Calculated properties

[AM05] CaGa₂SiN₄ in No. 121, external pressure of 12 GPa: calculated energy gap = 2.3 eV